Computed values

Ta3Mo3N4 (P4mm) was studied in r2SCAN, where its Re εr at 633 nm wavelength equals 4.0 and its ε″(633 nm) equals 18.
Within r2SCAN+rVV10, RuMn2Te6 (No. 162) is found to have a DOS at the Fermi level (SOC included) of 0.56 per eV per atom.